First-principles data

[r2SCAN+rVV10] isolated slab with 3 metal-atom layers built from bulk ferroelectric Pca21 Hf0.5Zr0.5O2 in the (111) orientation, polar axis: c, ordering: alternate Hf/Zr planes, positive face: F⁻ added, negative face: O → F, count on each face: 1 per 45 Å² cell (remark: not checked against measurements): cation layer 1–2 spacing (numbering from the +P face) = 2.959 Å, cation layer 2–3 spacing (numbering from the +P face) = 2.935 Å
[r2SCAN+rVV10] free-standing ZrO2 slab (parent phase: monoclinic P21/c, orientation: (111), cation layers: 5), surface substitution 3 O → 2 N, coverage 1 per 49 Å² on each side (remark: not checked against measurements): out-of-plane distance between metal-ion layers 1 and 2, numbered from each free surface and averaged over the two = 2.816 Å, out-of-plane distance between metal-ion layers 2 and 3, numbered from each free surface and averaged over the two = 2.844 Å
[r2SCAN+rVV10] isolated slab with 6 metal-atom layers built from bulk ferroelectric Pca21 HfO2 in the (001) orientation, biaxially strained by -3%, bare surfaces, polar axis [001], surface polarity assigned as cut (remark: not checked against measurements; the film left that phase as it relaxed, and what it became depends on the search): cation layer 1–2 spacing (numbering from the +P face) = 2.671 Å, cation layer 2–3 spacing (numbering from the +P face) = 2.637 Å, cation layer 3–4 spacing (numbering from the +P face) = 2.632 Å, cation layer 4–5 spacing (numbering from the +P face) = 2.651 Å, cation layer 5–6 spacing (numbering from the +P face) = 2.680 Å
[r2SCAN+rVV10] free-standing (110) film of 5 cation layers cut from zinc blende (F-43m) ZnO, bare slab, Miller indices for a 4.5 × 4.5 × 4.5 Å cell (remark: not checked against measurements): out-of-plane distance between metal-ion layers 1 and 2, numbered from each free surface and averaged over the two = 1.343 Å, out-of-plane distance between metal-ion layers 2 and 3, numbered from each free surface and averaged over the two = 1.648 Å
[r2SCAN+rVV10] unsupported (101) slab of rutile TiO2 (space group P42/mnm) containing 6 cation layers, uncovered surfaces (remark: not checked against measurements): out-of-plane distance between metal-ion layers 1 and 2, numbered from each free surface and averaged over the two = 2.349 Å, out-of-plane distance between metal-ion layers 2 and 3, numbered from each free surface and averaged over the two = 2.562 Å, out-of-plane distance between metal-ion layers 3 and 4, numbered from each free surface and averaged over the two = 2.421 Å
[r2SCAN+rVV10] unsupported 12-cation-layer slab model of the (10-10) surface of α-Al2O3 (corundum, R-3c), orientation given for a 4.8 × 4.8 × 13.0 Å bulk cell, each surface carrying 3 adsorbed NH3 per 62 Å² (remark: not checked against measurements): out-of-plane distance between metal-ion layers 1 and 2, numbered from each free surface and averaged over the two = 1.365 Å, out-of-plane distance between metal-ion layers 2 and 3, numbered from each free surface and averaged over the two = 1.409 Å, out-of-plane distance between metal-ion layers 3 and 4, numbered from each free surface and averaged over the two = 1.361 Å, out-of-plane distance between metal-ion layers 4 and 5, numbered from each free surface and averaged over the two = 1.375 Å, out-of-plane distance between metal-ion layers 5 and 6, numbered from each free surface and averaged over the two = 1.369 Å, out-of-plane distance between metal-ion layers 6 and 7, numbered from each free surface and averaged over the two = 1.375 Å
[r2SCAN+rVV10] unsupported 3-cation-layer slab model of the (11-20) surface of α-Ga2O3 (corundum, R-3c), bare slab, Miller indices for a 5.0 × 5.0 × 13.4 Å cell (remark: not checked against measurements; it may have no barrier to the lower form; only metastable): out-of-plane distance between metal-ion layers 1 and 2, numbered from each free surface and averaged over the two = 2.489 Å